DFT (PBE) predicts that trigonal Ni1 Sn2 Zn1 (10-10) in P-3m1 (11.0 Å thick layer) has an average DOS within approximately ±0.2 eV of the Fermi level of 0.478 states/eV per atom.